Simulation summary

r²SCAN+rVV10 gives a surface O atom (bonded to Al, and to Ti of the adsorbate; accepting an H bond from O; 0.2 Å above the adsorbate-free surface's top heavy atom) beside the adsorbed product of the step O-H* + O-TiCl3* → (O)2TiCl2* + HCl (earlier: TiCl4 binds at O-H and loses Cl as HCl) on hydroxylated α-Al2O3(0001), with 15.3 bridging OH per nm² (coverage 0.73 per nm²) (remark: the product may have lower forms) a bond length d(O-Al) of 1.84 Å, an interatomic distance of the O-Ti bond (substrate to adsorbate) of 1.74 Å and a r(H···A) as hydrogen-bond acceptor from O–H of 2.13 Å.
r²SCAN+rVV10 gives an O atom (bonded to 3 Al of the surface) of adsorbed atomic O on Al(111) (clean surface) (at a coverage of 0.91/nm²) a bond length between adsorbate O and surface Al of 1.84 Å and a z − z(top heavy atom of the adsorbate-free surface) of 0.8 Å.